| compound | case | method | remark | segregation energy from an interstitial site in bulk RuAl (negative if bound) [eV] |
|---|---|---|---|---|
| RuAl(110)/α-quartz SiO₂(0001) CSL heterointerface (O-terminated SiO₂) with interstitial C | most stable interstitial site that displaces no host atom, one solute atom per 1.26 nm², matched at 10:6 surface cells, rotated by 0°, SiO2 strained by 1.1% and -1% | r²SCAN | not checked against measurements; an idealized interface, with no sites tried inside the SiO2; the partner has distorted; may not be fully relaxed; the host has moments that may be an artifact; the interface was relaxed in a higher electronic state | -0.65 |